First-principles data

4H-SiC, Ru substituting for Si (RuSi), 4H polytype, Si(h) site, q = +1, 1 unpaired electron, no phonon-carrier scattering, directionally averaged by HSE06 (partly with r2SCAN force constants) + T-matrix and Boltzmann transport (remark: the same calculation in r2SCAN missed its lab check on dopants that give free carriers; the defect's scattering is probably a little low; leaves out scattering by the defect's spin or reorientation; rough, as its electronic state depends on the k-points; the force constants are rough) → n_defect for a 10% reduction in κL at 300 K 1.2e+18 per cm³, n_defect for a 50% reduction in κL at 300 K 4.1e+19 per cm³